## stannite Cu₂ZnSiTe₄, neutral Zn vacancy
DFT-r2SCAN results
change in total cell magnetization due to one vacancy: 0.00 Bohr magnetons

## Ga27As26N [P1], neutral Ga vacancy
DFT-r2SCAN results
change in total cell magnetization due to one vacancy: 0.00 Bohr magnetons

## orthorhombic BaGeO₃, neutral O vacancy
DFT-HSE06 results
change in total cell magnetization due to one vacancy: 0.00 Bohr magnetons

## triclinic Y₃CuO₆ [P1̄], neutral O vacancy
DFT-r2SCAN results
change in total cell magnetization due to one vacancy: 2 Bohr magnetons

## triclinic GeSiTe₃ [P1], neutral Ge vacancy
r2SCAN+rVV10 results
change in total cell magnetization due to one vacancy: 0.00 Bohr magnetons

## Na2AuBi [Cmcm], neutral Bi vacancy
DFT-r2SCAN results
change in total cell magnetization due to one vacancy: 0.00 Bohr magnetons

## orthorhombic In₅As₃Se₃ [Pmm2], neutral Se vacancy
DFT-r2SCAN results
change in total cell magnetization due to one vacancy: 0.00 Bohr magnetons

## tetragonal HgCd₄Ga₂Se₈ [I4̄m2], neutral Ga vacancy
r2SCAN+rVV10 results
change in total cell magnetization due to one vacancy: 0.00 Bohr magnetons

## Na2Pt3Ga5 [Ibam], neutral Ga vacancy
DFT-r2SCAN results
change in total cell magnetization due to one vacancy: 0.00 Bohr magnetons

## MgAu2In2 [Pmmn], neutral Mg vacancy
DFT-r2SCAN results
change in total cell magnetization due to one vacancy: 0.00 Bohr magnetons

## cubic In₂Ge₂O₇, neutral O vacancy
DFT-r2SCAN results
change in total cell magnetization due to one vacancy: 0.00 Bohr magnetons

## rhombohedral KSbTe₂ [R3̄m], neutral Sb vacancy
r2SCAN+rVV10 results
change in total cell magnetization due to one vacancy: 0.00 Bohr magnetons